Formula & Space group & Case & Functional & Remark & Result \\
\hline
orthorhombic Hf$_{3}$B$_{4}$ & No. 71 & - & PET-OMat-S (machine-learned potential) & - & volume per atom 11.6 Å3/atom \\
triclinic SnB$_{2}$ZrS$_{3}$O$_{3}$ & No. 1 & same cell size and shape as PbB$_{2}$ZrS$_{3}$O$_{3}$ & HSE06 hybrid DFT & - & theoretical minimum direct band gap 3.029 eV \\
rhombohedral ordered Mg$_{0.25}$Zn$_{0.75}$S$_{0.5}$Se$_{0.5}$ & No. 166 & same cell size and shape as MgCd$_{3}$S$_{2}$Se$_{2}$ & DFT (PBEsol) & without LO-TO splitting & top zone-centre optical mode 250 cm⁻¹ \\
cubic Be$_{3}$ZnSe$_{4}$ & No. 215 & P = 10 GPa & DFT (PBEsol) & - & static relative permittivity 8.0 \\